Relaxed structures from a DFT study of interstitial F in a stack of monoclinic HfO2(010) between TiN(001) electrodes with 7.5 more O per nm²

They can include metastable forms and reference structures, such as a clean host or a free molecule. Learned potentials proposed many of the starting structures, and made any amorphous part.

A periodic cell (FHf56N60O128Ti60, net moment 0.7 μB), relaxed in HSE06:
305
Lattice="10.59 0 0 3.6134 10.0883 0 0.1705 -0.6816 30.7804" pbc="T T T"
Ti 1.637 4.262 0.034
Ti 3.91 5.94 0.053
Ti 12.747 8.455 0.068
Ti 3.297 1.752 0.19
N 10.101 4.878 0.244
N 8.285 7.264 0.184
N 3.599 3.854 0.324
N 5.985 5.511 0.254
N 12.443 6.381 0.293
N 10.731 8.862 0.29
N 9.617 0.351 0.367
N 5.312 1.433 0.386
N 1.229 2.162 0.353
N 7.557 3.109 0.369
N 4.285 7.981 0.374
N 6.56 9.706 0.384
Ti 10.012 4.738 2.099
Ti 8.337 7.237 2.099
N 7.404 0.914 2.246
Ti 9.463 0.488 2.273
Ti 5.361 1.312 2.331
Ti 1.175 2.202 2.323
Ti 7.681 2.995 2.28
N 12.098 4.282 2.286
N 8.033 5.154 2.315
Ti 5.995 5.572 2.324
N 3.917 5.942 2.317
Ti 12.427 6.357 2.346
N 12.761 8.464 2.341
Ti 10.687 8.922 2.286
Ti 6.606 9.656 2.339
N 0.939 0.048 2.402
N 3.273 1.756 2.376
N 9.758 2.608 2.406
N 5.64 3.448 2.4
Ti 3.666 3.873 2.405
N 10.359 6.79 2.414
N 6.313 7.615 2.401
Ti 4.236 8.024 2.382
N 8.643 9.306 2.391
Ti 12.068 4.285 4.433
Ti 0.902 0.091 4.483
N 9.449 0.485 4.463
Ti 7.398 0.907 4.477
N 5.346 1.33 4.485
Ti 3.303 1.724 4.466
N 1.22 2.167 4.46
Ti 9.725 2.639 4.455
N 7.712 3.034 4.484
Ti 5.689 3.445 4.491
N 3.582 3.851 4.466
N 10.068 4.696 4.458
Ti 8.054 5.11 4.487
N 5.989 5.52 4.473
Ti 3.909 5.952 4.474
N 12.419 6.383 4.473
Ti 10.354 6.793 4.461
N 8.339 7.208 4.49
Ti 6.34 7.62 4.515
N 4.236 8.053 4.48
Ti 12.72 8.457 4.457
N 10.696 8.87 4.463
Ti 8.681 9.265 4.494
N 6.598 9.736 4.488
N 3.265 1.768 6.544
N 12.094 4.289 6.547
N 8.048 5.113 6.533
Ti 4.154 8.03 6.542
N 12.769 8.455 6.548
N 8.651 9.295 6.541
N 0.932 0.061 6.574
Ti 9.437 0.503 6.612
Ti 1.21 2.249 6.608
N 9.766 2.598 6.557
N 5.647 3.439 6.606
Ti 3.582 3.88 6.563
Ti 5.98 5.547 6.602
N 3.901 5.961 6.63
Ti 12.413 6.33 6.618
N 10.375 6.749 6.632
Ti 6.641 9.703 6.625
N 7.39 0.9 6.704
Ti 5.331 1.327 6.677
Ti 7.721 2.981 6.659
N 6.309 7.623 6.661
Ti 10.727 8.908 6.667
Ti 10.07 4.666 6.847
Ti 8.396 7.166 6.847
N 9.484 0.387 8.564
N 5.17 1.468 8.581
N 1.256 2.2 8.564
N 3.531 3.925 8.571
N 4.219 8.05 8.624
N 10.857 8.792 8.577
N 6.589 9.742 8.596
N 7.678 3.042 8.658
N 5.964 5.524 8.653
N 12.422 6.389 8.696
N 8.306 7.021 8.703
Ti 0.906 0.067 8.759
N 10.12 4.641 8.765
Ti 5.666 3.447 8.875
Ti 3.903 5.963 8.89
Ti 6.18 7.643 8.911
Ti 7.51 0.784 8.991
Ti 3.136 2.004 9.14
Ti 12.851 8.378 9.222
Ti 10.442 6.913 9.275
Ti 9.66 2.649 9.524
Ti 12.129 4.214 9.468
Ti 7.995 5.141 9.59
Ti 8.284 9.867 9.715
O 6.427 0.304 10.421
O 1.05 0.365 10.483
O 8.617 1.32 10.57
O 2.701 3.055 10.643
O 5.558 3.336 10.633
O 3.729 0.872 10.758
O 10.88 3.11 10.785
O 3.922 5.875 10.791
O 9.333 6.181 10.826
O 11.301 7.818 10.803
O 6.038 7.937 10.784
O 8.619 3.745 10.958
O 11.958 5.305 10.997
O 6.91 5.537 11.047
O 13.638 8.41 10.978
O 8.519 8.612 11.08
Hf 4.799 9.118 11.924
Hf 10.252 4.735 11.981
Hf 5.149 4.783 11.977
Hf 10.244 9.15 12.034
Hf 12.847 6.841 12.138
Hf 7.576 7.078 12.201
Hf 2.973 1.97 12.37
Hf 8.299 2.109 12.381
O 1.457 0.784 13.009
O 6.777 0.861 12.982
O 4.431 3.267 13.242
O 11.354 5.897 13.3
O 6.081 5.997 13.284
O 9.733 3.287 13.406
O 3.469 5.674 13.402
O 8.739 5.727 13.442
O 3.658 8.204 13.413
O 6.346 8.447 13.355
O 11.658 8.359 13.377
O 1.829 3.231 13.504
O 7.074 3.331 13.477
O 9.013 8.262 13.471
O 9.365 0.833 13.611
O 4.093 0.825 13.675
Hf 11.016 1.933 14.423
Hf 5.701 1.961 14.411
Hf 4.907 7.005 14.558
Hf 10.219 6.96 14.569
Hf 3.052 4.213 14.882
Hf 8.361 4.204 14.916
Hf 7.582 9.275 14.894
Hf 12.877 9.261 14.867
O 0.395 0.189 15.504
O 5.69 0.239 15.559
O 4.711 5.298 15.644
O 9.995 5.293 15.704
O 4.29 2.835 15.927
O 6.145 7.915 15.921
O 6.952 2.83 15.964
O 9.596 2.822 15.993
O 1.645 2.861 15.964
O 3.479 7.879 16.032
O 8.782 7.883 16.033
O 11.441 7.906 15.953
O 7.369 5.338 16.246
O 8.333 0.24 16.338
O 12.684 5.336 16.267
O 3.027 0.246 16.355
Hf 5.738 4.218 17.046
Hf 11.034 4.195 17.097
Hf 4.903 9.291 17.068
Hf 10.206 9.28 17.066
Hf 8.36 1.941 17.498
Hf 3.017 1.98 17.457
Hf 7.515 6.991 17.491
Hf 12.794 7.004 17.514
O 1.208 1.016 17.989
O 6.632 0.903 18.165
O 5.815 5.901 18.202
O 11.11 5.93 18.209
O 4.477 3.343 18.497
O 6.304 8.314 18.523
O 3.632 8.403 18.549
O 8.919 8.399 18.544
O 7.139 3.341 18.589
O 9.793 3.286 18.558
O 1.843 3.355 18.624
O 11.563 8.382 18.607
O 3.945 0.934 18.939
O 3.166 5.933 18.934
O 8.473 5.916 18.909
O 9.282 0.849 18.969
Hf 5.682 1.956 19.635
Hf 4.867 7.011 19.638
Hf 10.133 7.016 19.648
Hf 10.983 1.842 19.705
F 1.821 -0.124 20.038
Hf 3.103 4.216 20.082
Hf 8.396 4.225 20.081
Hf 7.475 9.315 20.074
Hf 12.798 9.265 20.152
O 5.613 0.238 20.719
O 4.801 5.297 20.795
O 10.096 5.313 20.799
O 6.95 2.846 21.115
O 6.135 7.82 21.144
O 11.411 7.875 21.142
O 10.542 0.428 21.183
O 1.677 2.796 21.155
O 4.318 2.84 21.185
O 9.588 2.885 21.18
O 3.491 7.918 21.186
O 8.762 7.89 21.195
O 8.095 0.264 21.481
O 7.445 5.292 21.531
O 12.747 5.286 21.525
O 3.248 0.141 21.848
Hf 5.764 4.23 22.224
Hf 11.046 4.213 22.215
Hf 4.936 9.343 22.189
Hf 10.124 9.278 22.225
Hf 8.344 1.909 22.64
Hf 3.095 1.942 22.71
Hf 7.5 7.03 22.661
Hf 12.818 7.007 22.671
O 1.382 0.89 23.427
O 6.581 0.881 23.408
O 5.879 5.876 23.491
O 11.182 5.882 23.451
O 4.506 3.348 23.71
O 9.796 3.333 23.688
O 11.593 8.385 23.745
O 1.831 3.333 23.793
O 7.137 3.295 23.765
O 3.665 8.404 23.75
O 6.294 8.378 23.771
O 8.928 8.397 23.765
O 8.568 5.918 24.029
O 9.254 0.888 24.142
O 3.252 5.936 24.073
O 3.956 0.976 24.297
Hf 10.982 1.952 24.83
Hf 10.194 7.01 24.803
Hf 4.903 7.05 24.824
Hf 5.693 1.955 24.883
Hf 3.071 4.232 25.172
Hf 8.345 4.252 25.15
Hf 7.529 9.287 25.315
Hf 12.85 9.262 25.294
O 5.571 0.302 26.149
O 10.834 0.315 26.052
O 11.479 7.895 26.235
O 6.127 7.995 26.231
O 4.317 3.041 26.33
O 9.551 2.959 26.257
O 9.83 5.493 26.285
O 4.5 5.566 26.324
O 8.824 7.932 26.328
O 1.632 2.784 26.364
O 6.909 2.864 26.357
O 12.479 5.235 26.437
O 7.219 5.316 26.433
O 3.527 7.96 26.462
O 8.166 0.275 26.734
O 2.882 0.35 26.739
Hf 10.264 9.111 27.345
Hf 4.977 9.258 27.356
Hf 10.99 4.147 27.523
Hf 5.715 4.389 27.584
Hf 8.324 2.07 27.692
Hf 2.835 6.439 27.741
Hf 8.317 6.482 27.746
Hf 3.18 2.105 27.803
O 10.049 2.612 28.647
O 11.665 5.685 28.679
O 6.609 5.923 28.732
O 4.938 2.814 28.751
O 9.953 7.473 28.773
O 1.942 3.283 28.942
O 7.27 3.405 28.929
O 9.242 5.041 28.904
O 4.058 5.348 28.934
O 7.694 8.111 28.946
O 0.641 0.274 28.977
O 13.026 7.887 29.089
O 5.282 8.18 29.085
O 6.347 -0.192 29.164
O 3.335 0.775 29.251
O 8.537 0.823 29.3
Ti 10.285 1.367 30.02
Ti 10.582 6.083 30.135
Ti 8.912 8.57 30.208
Ti 6.441 7.016 30.255
Ti 5.728 2.844 30.499
Ti 8.137 4.305 30.453
Ti 4.849 9.23 30.588
Ti 7.459 0.339 30.731
